Within r2SCAN, orthorhombic Ni4 Pt1 Rh3 (C222, No. 21) is found to have a largest atomic moment of 0.97 μB, a magnetisation of 0.77 T, a size of the spin polarisation at Fermi level of 57 % and a lead of parallel spins over the best other order of 45 meV per magnetic atom.
Within r2SCAN, tetragonal Co2 Fe1 Mn4 (I4/mmm, No. 139) is found to have a largest atomic moment of 3.73 μB, a magnetisation of 0.00 T and a size of the spin polarisation at Fermi level of 0.0 %.
cubic Mn4 Ni3 Sb4 (P-43m, No. 215) was studied in r2SCAN, where its volume equals 18.2 Å³/atom.
Within PBE, orthorhombic C1 Mo2 (Pnnm, No. 58) is found to have a bulk modulus of 293 GPa. As measured, C1 Mo2 (phase not stated) has a bulk modulus of 307 GPa.
Within r²SCAN+U+rVV10, orthorhombic Be2 Mn1 O3 (Cmc21, No. 36) is found to have a formation energy of -2.65 eV/atom.
trigonal As2 Ba1 Rh2 (P3221, No. 154) was studied in r2SCAN, where its volume equals 21.7 Å³/atom.
Within r2SCAN, the (0001) face of hexagonal Cu1 Sn1 Y1 (P63mc, No. 186) is found to have a surface energy of 1.50 J/m2.
tetragonal Bi5 Na2 Tl1 (I4/mmm, No. 139) was studied in r2SCAN, where its calculated band gap equals 0.00 eV.
Within r2SCAN, tetragonal Ce1 Ga8 K1 (P4/mmm, No. 123) is found to have a largest atomic moment of 1.05 μB, a magnetisation of 0.06 T, a size of the spin polarisation at Fermi level of 1 % and a lead of parallel spins over the best other order of 72 meV per magnetic atom.
cubic Al1 Ca7 (Fm-3m, No. 225) was studied in PBE, where its magnetic moment equals 0.00 μB/atom.
cubic Ce1 Cs2 I6 Na1 (Fm-3m, No. 225) was studied in the free ion's multiplets, where its free f ion's effective moment at 300 K equals 2.6 μB.
Within r²SCAN+U, triclinic Fe1 In2 Mn1 O6 (P1, No. 1) is found to have a largest atomic moment of 3.91 μB, a magnetisation of 0.10 T and a lead of parallel spins over the best other order of -72 meV per magnetic atom.